Simulation summary

Q: What does r²SCAN give for CaZrSiGeO7 (P1)?
A: The density ρ is 4.006 g/cm^3, the nearest-neighbor distance averaged over all atoms is 1.765 Å, the unit-cell edge length a is 4.784 Å, the length of lattice vector b is 5.584 Å, the cell parameter along the c axis is 5.591 Å and the average distance d_avg from Si to the 4 nearest atoms is 1.634 Å.

Q: What does r²SCAN give for Ni8AgAu (P2/m)?
A: The volume per atom is 12.1 Å^3/atom.

Task: estimate the PET-OMAD-S (machine-learned potential) result for AuCu2 (Immm) (remark: without LO-TO splitting).
Answer: maximum zone-center phonon frequency (no LO-TO splitting) 198 cm^-1

Task: estimate the GGA-PBEsol result for Mg3La2Ag (Pmm2).
Answer: calculated electronic band gap 0.00 eV

Task: estimate the LDA result for MgHgSn2P4 (I-4).
Answer: calculated electronic band gap 0.60 eV

Task: estimate the HSE result for Cs3AgO2 (Ibam).
Answer: calculated electronic band gap 2.68 eV

Q: What does HSE give for Mg3ZrSc2Pd6 (Immm)?
A: The volume per atom is 17.1 Å^3/atom.

Task: estimate the HSE result for TiAl2Si2 (P-3m1).
Answer: calculated electronic band gap 0.00 eV

Task: estimate the GGA-PBEsol result for CdPb3Ga4O10 (P1) (remark: doubtful).
Answer: mh* (harmonic average over directions) 1.869 m0

Task: estimate the r²SCAN result for LaPdMnGe2 (I-4m2) (at a pressure of 5 GPa).
Answer: DOS within ~0.2 eV of EF 0.308 states/eV per atom, DOS spin polarization near EF 12.99 % and max. atomic spin moment ms 3.899 μB

Q: What does r²SCAN give for B2 PdIn (remark: without LO-TO splitting)?
A: The maximum zone-center phonon frequency (no LO-TO splitting) is 140 cm^-1.

Q: What does r²SCAN give for Rb2NaInI4 (P2/m) (biaxial ε∥ = -1.5%, (100) plane)?
A: The unit-cell edge length a is 8.789 Å, the length of lattice vector b is 4.911 Å, the cell parameter along the c axis is 8.582 Å, the density ρ is 3.861 g/cm^3, the nearest-neighbor distance averaged over all atoms is 3.439 Å and the shortest center-to-vertex distance in the Rb coordination polyhedron is 3.596 Å.

Task: estimate the HSE06+D3 result for HfZrS3Se (Pm) (uniaxial strain ε = +1% along [001]).
Answer: unit-cell edge length a 6.100 Å, length of lattice vector b 3.664 Å, cell parameter along the c axis 6.409 Å, density ρ 5.157 g/cm^3, nearest-neighbor distance averaged over all atoms 2.559 Å and shortest center-to-vertex distance in the S coordination polyhedron 2.527 Å

Task: estimate the r²SCAN result for AsInO3 (Pna21).
Answer: electron effective mass 1.02 m0

Task: estimate the BEEF-vdW result for NiPdZn2As2 (P-4m2) (uniaxial strain ε = -0.75% along [100]).
Answer: calculated electronic band gap 0.00 eV

Q: What does GGA-PBEsol give for Ca2SnS3 (Immm)?
A: The volume per atom is 23.0 Å^3/atom.